1. zircon-type HfSiO4, F_O-H_i associate, charge +1, spin 1/2, about C1 symmetry, nucleus: O with 1 Si at 1.61 Å and 2 Hf at 2.15 to 2.25 Å, 2.06 Å from the atom with the most spin: PBEsol on HSE06 geometries (remark: this charge is never the stable one) Fermi contact hyperfine coupling a_iso of ¹⁷O -43.2 MHz, ¹⁷O anisotropic hfi parameter (A∥ − a)/2 -15.0 MHz, e²qQ/h for ¹⁷O -2.65 MHz, net spin within the atom's Voronoi cell 0.088 electrons
2. amorphous InGaZnO4 of low density (5.53 g/cm³), O atom (neighbours In at 2.04 Å (which has 4 O), In at 2.13 Å (5 O), In at 2.16 Å (6 O)), defect-free, quenched sample 7, 1 eV broadening, energy scale calibrated to ZnO's measured peak: r²SCAN with a full core hole (remark: not checked against measurements; a learned potential made the glass) peak absorption cross section at the oxygen K edge (1st peak out of 6) 0.81 Mb, absolute height of the 2nd of 6 peaks in the oxygen K-edge absorption spectrum 0.71 Mb, absolute height of the 3rd of 6 oxygen K-edge absorption peaks 0.68 Mb, O K-edge absorption cross section at the 4th of 6 peaks 0.68 Mb, O K-edge absorption cross section at the 5th of 6 peaks 0.44 Mb, O K-edge absorption cross section at the 6th of 6 peaks 0.47 Mb
3. elementary step CH3CH(CH3)OH* → CH3CH(CH2)OH* + H* on CO-covered Mo(110) with 10.7 preadsorbed CO per nm², lateral cell area: 1.12 nm²: rev-vdW-DF2 transition-state C–H bond length for the bond being broken 1.62 angstrom, imaginary frequency of the transition state (magnitude, rigid slab) 524 1/cm, net Bader charge of the adsorbate at the transition state -0.22 e, ZPVE correction to the forward barrier height -0.11 eV
4. α-cristobalite SiO2(101) with 4.9 single silanols per nm², band of the Si-O stretch of O bonded to Hf and Si (mixed with the Hf-O stretch of O bonded to Hf and Si; one mode per cell) at the reacting site after the step O-Hf(OMe)3* + H2S → O-Hf(OMe)2(SH)* + MeOH (earlier: Hf(OMe)4 monomer binds at O-H and loses OMe as MeOH), 1.6 nm² cell: r²SCAN+rVV10 (remark: not checked against measurements; the product may have lower forms) IR intensity per cell from the dynamic dipole normal to the surface 280 km/mol